First-principles data

LAK on r2SCAN geometries gives an O atom (bonded to 1 In, 1 Ga and 2 Zn; 3.44 Å from the defect) at an O vacancy holding two H (charge +2; as one H on metal and a hydroxyl; the missing O was bonded to 4 In; nearest metals In at 2.3 Å, In at 2.3 Å, In at 2.3 Å, In at 2.6 Å and Ga at 3.6 Å) in amorphous InGaZnO$_4$ with a low mass density of 5.53 g cm⁻³ (remark: such values missed their lab check; a learned potential made the glass) a nuclear quadrupole coupling constant C_Q of ¹⁷O of 2.66 MHz.